DFT results

regular As-As bond with added H and OH near the interface of Al2O3 on As-terminated In0.5Ga0.5As(001), 1.2 Å deep in In0.5Ga0.5As, interface 1, top As-terminated In0.5Ga0.5As(001)/Al2O3 interface
functional: r2SCAN meta-GGA
remark: one site in one model; this method missed its lab check
relaxed As-H bond length, charge 0: 1.512 angstrom
harmonic-approximation As-H stretch wavenumber ν̃ at q = 0: 2160 cm^-1
anharmonic As–H stretch-mode frequency at charge state 0: 2070 cm^-1
harmonic As-D stretch wavenumber at charge state 0: 1538 cm^-1
anharmonic As–D stretching-mode wavenumber (q = 0): 1492 cm^-1